Calculated properties

crystal; symmetry; system; functional; remark; ΔE_sub [eV]
rhombohedral SnGeSeTe; R3m; Te-site I (I_Te), 1/7 substitution; MACE-MPA-0 (machine-learned potential); -; -0.09
orthorhombic NbWSSe3; Pmm2; Nb-site Sb (Sb_Nb) (next to 4 S and 2 Se), 1/4 substitution; PET-OMat-S (machine-learned potential); doubtful: it includes the strain energy of another functional's geometry; 4.91
hexagonal Ti3Si3N8; P-6; Ti-site Ga (Ga_Ti), 1/6 substitution; LDA; doubtful: it includes the strain energy of another functional's geometry; 3.82
orthorhombic ordered Hf0.5Zr0.5O2; Pmn21; Zr-site Sc (Sc_Zr), 1/4 substitution; PET-OMat-S+D3(BJ) (machine-learned potential); -; 2.32
Au3Cu5Sn8; P2/m; In substituting for Sn (site 3 of 4), 1 in 16; MACE-MPA-0 (machine-learned potential); -; -0.04
trigonal ordered Ge0.375Si0.625; P3m1; Si-site P (P_Si) (site 1 of 5), -3% biaxial strain in the (0001) plane, 1/20 doping; PBE; -; 0.28
KCdSb; P4/nmm; Ge substituting for Sb, 1 in 8; LDA; -; 0.93
C; Fd-3m; P substituting for C, 1 in 32; SevenNet-l3i5 (machine-learned potential); -; 3.42
tetragonal HfZrCN; P4/mmm; Hf-site Ti (Ti_Hf), 1/8 substitution; PBE; -; 0.59
rhombohedral ordered Mg0.5Zn0.5O; R-3m; Mg-site In (In_Mg), -1.6% biaxial strain in the (0001) plane (cubic {111}), 1 in 7 substituted; PET-OMat-S (machine-learned potential); -; 5.04
monoclinic Pb3ZrTi2O9; Pm; Ti-site Hf (Hf_Ti) (5-fold site), 1/4 substitution; r²SCAN; doubtful: it includes the strain energy of another functional's geometry; -1.35
hexagonal TaMoS4; P-6m2; S-site Br (Br_S) (next to 3 Mo), 1/16 substitution; r2SCAN+rVV10; doubtful: it includes the strain energy of another functional's geometry; 0.88